At the r2SCAN+rVV10 with HSE06 band edges level, orthorhombic NaAlF4(010) grown on orthorhombic MoO3(100) shows a valence offset (film less substrate) of -0.0418 eV and a conduction offset (film less substrate) of 6.05 eV.
According to HSE06 with spin–orbit coupling, Si0.625Ge0.375/Si on Si(001) has an electron barrier from the first layer into the second of -0.125 eV, a hole barrier from the first layer into the second of 0.392 eV, a theoretical first layer's gap of 0.856 eV and a theoretical second layer's gap of 1.12 eV.